Simulation summary

According to PET-MAD-S 1.6 (machine-learned potential), a sheet of Sb4SeTe5 (remark: without LO-TO splitting) has a highest phonon wavenumber at q = 0 (without LO–TO splitting) of 186 cm⁻¹.